According to r2SCAN, the (010) surface plane of SrMgAu (space group No. 62) (4.5 Å film) has a density of electronic states g(E) within roughly 0.2 eV on either side of the Fermi level of 0.587 states/eV per atom.
According to PBEsol, the (100) surface of Nb4Pt (space group Fmmm) (3.4 Å film) (remark: doubtful) has a density of electronic states g(E) within roughly 0.2 eV on either side of the Fermi level of 1.178 states/eV per atom.